{"formula": "ScPt₂Ga₇", "sg": "I4/mmm", "case": "neutral Sc on the Ga site (10-fold site), simulation box of 30 atoms", "xc": "optPBE-vdW", "density of states within about 0.4 eV of the Fermi level [states/eV per atom]": 0.295}